PET-OMat-S (machine-learned potential) gives hexagonal LaIrNi (P6̄m2) an atomic volume of 20.6 Å³ per atom.